Computed values

AsCuPbS₃ [Pmn2₁, no. 31] by an optimally tuned hybrid with spin-orbit coupling => calculated band gap 1.36 eV [experiment: band gap = 1.33 eV (295 K)]
Al₂CoSi₂ [C2/m, no. 12] by r2SCAN => volume 13.9 Å3/atom
La₂OSe₂ [P2₁/c, no. 14] by r2SCAN+rVV10 => maximum directional lattice thermal conductivity at 300 K from the Boltzmann transport equation with r2SCAN 2.88 W m-1 K-1
Ir₅Sn₇ [P4̄n2, no. 118] by r2SCAN => volume 20.1 Å3/atom
OTeTh [P4/nmm, no. 129], temperature: 600, bands: hse06 by Boltzmann transport at a constant relaxation time (r2SCAN's bands fitted to HSE06's, with spin-orbit coupling) => undoped Seebeck coefficient at 600 K 27 μV K⁻¹
As₂Hg [P3̄m1, no. 164] by HSE06 with spin-orbit coupling => E_g,dir − E_g (HSE06+SOC) 0.85 eV, spin–orbit lowering of the HSE06 gap E_g 0.11 eV
ordered Mg₀.₂₅Zn₀.₇₅Se [P4̄3m, no. 215] by r2SCAN => calculated density 4.71 g cm⁻³, energy relative to the most stable decomposition products 14 meV per atom, atomization energy per atom 3.02 eV per atom
LuAl3C3 [Pbca] by r2SCAN+rVV10 => enthalpy of formation -0.49 eV per atom
cubic MoO₃Sr by r2SCAN => volume 12.7 Å3/atom
CaCu10Zn2 [Fmmm], (110) surface by r2SCAN => surface formation energy 1.43 J/m^2
BLiO₂ [I4̄2d, no. 122] by HSE06 => net spin moment 0.00 μ_B/atom
GaTi₂W [P4/mmm, no. 123] by Meep, on r2SCAN => photomask dense-line image contrast 91.6 %, mask-induced best-focus difference between two pitches 11.3 nm